Simulation summary

Calculations on orthorhombic tridymite (silica) (C2221) (uniaxially strained by -1% along [100]) with HSEsol yield a theoretical band gap of 7.38 eV. As measured, unstrained SiO2 (phase not stated) has a band gap of 9.0 eV (indirect).

With mBJ, we obtain for Hf2N2Se (P63/mmc) (-0.8% biaxial strain in the (0001) plane) a mean electron effective mass of 0.44 m_e.

With MACE-MPA-0 (machine-learned potential), we obtain for TiMoPdSi3 (Amm2) a shear modulus (Hill average) of 60.55 GPa, a Young's modulus (Hill average) of 158.8 GPa, a Poisson's ratio (Hill average) of 0.312, a longitudinal speed of sound in a polycrystal of 5.973 km/s, a transverse speed of sound in a polycrystal of 3.124 km/s and an elastic Debye temperature of 422.6 K.

With r²SCAN, we obtain for Mn2Hf2CSi2 (I4/mmm) (remark: doubtful) a volume of 13.6 Å³/atom.